Computed values

Ca$_3$Zn$_2$Si$_4$ (C2/m), (010) slab, film thickness 4.1 Å; DFT (PBEsol); WF 3.7 eV
BaPt$_3$ (R$\bar{3}$m), (11$\bar{2}$0) slab, film thickness 9.1 Å; r²SCAN+SOC; calculated bandgap energy 0.0 eV
3R-silver indium oxide, substitutional Se impurity at the Ag site (Se$_{\mathrm{Ag}}$), 1 out of 16; HSE06 hybrid DFT (remark: doubtful); calculated largest gap near E$_F$ 0.750 eV; calculated energy of the lowest unoccupied state relative to the highest occupied state 0.750 eV [expt.: undoped AgInO2 (α, delafossite, R-3m): band gap 1.92 eV]
Ta$_3$WMn$_2$, (101) film, thickness ≈ 12 Å, indexed as {310} in the underlying cubic cell; HISS; calculated bandgap energy 0.0 eV
SrAg2Al2 (P4/nmm); DFT (PBEsol); mean density of states in a window of roughly ±0.2 eV centred on E$_F$ 0.495 states/eV per atom
In4Te2SeS (R3m), Cl substituting for Te (site 2 of 2), 1 in 8; PBEsol+D3 (remark: doubtful: it includes the strain energy of another functional's geometry); substitution energy E$_{sub}$ -0.3 eV
La$_2$ZnVO$_6$ (R$\bar{3}$), substitutional In impurity at the Zn site (In$_{\mathrm{Zn}}$), 1 out of 4; DFT (PBEsol); mean density of states in a window of roughly ±0.4 eV centred on E$_F$ 0.367 states/eV per atom; spin polarization ratio near the Fermi energy 99.02 %; M$_{tot}$ per cell 5 μB; maximum local spin moment 0.971 μB
Sn$_3$Ge$_9$Si$_2$ (P1), neutral Ge monovacancy (V$_{\mathrm{Ge}}$) (site 2 of 9), simulation box of 28 atoms; DFT (PBEsol); mean density of states in a window of roughly ±0.4 eV centred on E$_F$ 0.225 states/eV per atom
C49 TiSi2 (Cmcm), Pt substituting for Si (12-fold site), 1 in 20; DFT-LDA; mean density of states in a window of roughly ±0.4 eV centred on E$_F$ 0.368 states/eV per atom
Nb2Ru (P-3m1), (10-10) surface, 7.8 Å film; DFT (PBEsol); γ$_{surf}$ 2.9 J m-2
BaSrAgSb (F$\bar{4}$3m); AM05; calculated energy of the lowest unoccupied state relative to the highest occupied state 0.163 eV
Fe$_2$Pt$_2$PdNi (Cm); r2SCAN meta-GGA; magnetization M 1.5 μB per atom